Simulation summary

* a-InGaZnO (In:Ga:Zn = 2:1:3), In atom (neighbours O at 2.07, 2.14, 2.19 and 2.24 Å; H at 1.89 Å; nearest metal Zn at 2.99 Å; 1.89 Å from the defect) at an O vacancy holding two H (charge +2; as one H on metal and a hydroxyl; the missing O was bonded to 4 In; nearest metals In at 2.2 Å, In at 2.2 Å, In at 2.5 Å, Zn at 3.0 Å and In at 3.1 Å): r2SCAN ΔSCF (remark: not checked against measurements; a learned potential made the glass; includes a lasting rearrangement of the glass; without the cell's charged background, about 0.2 eV higher per unit of positive charge) ΔEB(In 3d) with respect to the pristine-film In average 0.13 eV
* amorphous oxide of In and Ga in the atomic ratio 2:1, In atom (neighbours O at 2.09, 2.12, 2.18 and 2.21 Å; H at 1.81 Å; nearest metal Ga at 3.20 Å; 1.81 Å from the defect) at an O vacancy holding two H (charge 0; as two H on metals; the missing O was bonded to 2 In and 2 Ga; nearest metals In at 1.9 Å, Ga at 2.1 Å, In at 2.1 Å, Ga at 2.9 Å and Ga at 3.4 Å): r2SCAN ΔSCF (remark: not checked against measurements; a learned potential made the glass; includes a lasting rearrangement of the glass) ΔEB(In 3d) with respect to the pristine-film In average 0.04 eV
* a-InGaZnO (In:Ga:Zn = 3:2:1), In atom (neighbours O at 2.07, 2.11, 2.20, 2.23 and 2.36 Å; H at 1.79 Å; nearest metal Ga at 2.92 Å; 1.79 Å from the defect) at interstitial H (charge -1; as H on metal; nearest metals In at 1.8 Å, Ga at 2.0 Å, Zn at 2.0 Å, Ga at 2.8 Å and Ga at 3.1 Å): r2SCAN ΔSCF (remark: not checked against measurements; a learned potential made the glass; usually not the lowest form at this charge; without the cell's charged background, about 0.2 eV higher per unit of positive charge) ΔEB(In 3d) with respect to the pristine-film In average 0.04 eV
* a-InGaZnO (In:Ga:Zn = 10:1:1), In atom (neighbours O at 2.11, 2.16, 2.18 and 2.22 Å; H at 1.76 Å; nearest metal In at 3.09 Å; 1.76 Å from the defect) at an O vacancy with one H 2.3 Å away (charge -1; as H on metal; the missing O was bonded to 3 In; the metals nearest to the vacant site are In at 1.5 Å, In at 1.9 Å, In at 2.3 Å, In at 3.1 Å and In at 3.5 Å): r2SCAN ΔSCF (remark: not checked against measurements; a learned potential made the glass; it may ionize in a larger cell; metals trap two of the electrons, and in HSE06 such forms are almost never as stable as charge +1; without the cell's charged background, about 0.2 eV higher per unit of positive charge) ΔEB(In 3d) with respect to the pristine-film In average -0.17 eV
* amorphous oxide of In and Zn in the atomic ratio 2:1, In atom (with a share of the trapped electrons; neighbours O at 2.13, 2.13 and 2.33 Å; H at 2.24 Å; nearest metal In at 2.73 Å; 1.71 Å from the defect) at an O vacancy holding one H (charge -1; as H on metal; the missing O was bonded to 3 In; nearest metals In at 1.7 Å, In at 2.3 Å, In at 2.5 Å, In at 3.0 Å and In at 3.0 Å): LAK ΔSCF on r2SCAN geometries (remark: not checked against measurements; a learned potential made the glass; the structure isn't a minimum in HSE06; it may ionize in a larger cell; metals trap two of the electrons, and in HSE06 such forms are almost never as stable as charge +1; without the cell's charged background, about 0.2 eV higher per unit of positive charge) ΔEB(In 3d) with respect to the pristine-film In average -0.11 eV
* a-InGaZnO (In:Ga:Zn = 2:1:2), In atom (with a share of the trapped electrons; neighbours O at 2.06, 2.22, 2.22 and 2.25 Å; nearest metal In at 2.84 Å; 2.06 Å from the defect) at an O vacancy with one H 2.9 Å away (charge -1; as H on metal; the missing O was bonded to 2 Ga and 1 Zn; the metals nearest to the vacant site are In at 2.1 Å, In at 2.1 Å, Zn at 2.2 Å, Zn at 3.3 Å and Ga at 3.4 Å): r2SCAN ΔSCF (remark: not checked against measurements; a learned potential made the glass; it may ionize in a larger cell; metals trap two of the electrons, and in HSE06 such forms are almost never as stable as charge +1; includes a lasting rearrangement of the glass; without the cell's charged background, about 0.2 eV higher per unit of positive charge) ΔEB(In 3d) with respect to the pristine-film In average -0.41 eV
* a-InGaZnO (In:Ga:Zn = 3:1:1), In atom (neighbours O at 2.07, 2.12, 2.19, 2.26, 2.29 and 2.35 Å; nearest metal Zn at 3.17 Å), defect-free, quenched sample 7: HSE06 ΔSCF on r2SCAN geometries (remark: not checked against measurements; a learned potential made the glass) ΔEB(In 3d) with respect to the pristine-film In average -0.11 eV
* amorphous InGaZnO4 (cooled at 3 K/ps), In atom (with a share of the trapped electrons; neighbours O at 2.09, 2.15, 2.29 and 2.33 Å; nearest metal In at 2.67 Å; 3.69 Å from the defect) at interstitial H (charge -1; as a hydroxyl; nearest metals Ga at 2.4 Å, Zn at 2.4 Å, In at 2.5 Å, In at 2.8 Å and Ga at 3.3 Å): r2SCAN ΔSCF (remark: not checked against measurements; a learned potential made the glass; it may ionize in a larger cell; metals trap two of the electrons, and in HSE06 such forms are almost never as stable as charge +1; includes a lasting rearrangement of the glass; without the cell's charged background, about 0.2 eV higher per unit of positive charge) ΔEB(In 3d) with respect to the pristine-film In average -0.56 eV